First-principles data

near-interfacial C_i defect in the SiO2-on-4H-SiC(1-100) structure, 1.0 Å into the amorphous SiO2 from interface 2, bonded to 1 C + 1 O at charge +2, bonded to 1 C + 1 O + 1 Si at charge -2 / HSE06 (remark: one site in one model; a metastable level; includes a wider rearrangement of the stack; the defect moves or rebonds away from this site; not converged with the cell's size; this method missed its lab check; includes rebonding) / optical transition level for charge +1 → 0 above EV of 4H-SiC 2.58 eV / E_rel (q: +1 → 0, after the vertical transition) 2.57 eV / 1D configuration coordinate offset ΔQ, charge states +1/0 14.3 amu^½ Å